crystal	symmetry	functional	average W-site bond length (14 nearest neighbors) [Å]
ordered Hf2.5Ti1.5W3	Pm	r²SCAN	3.043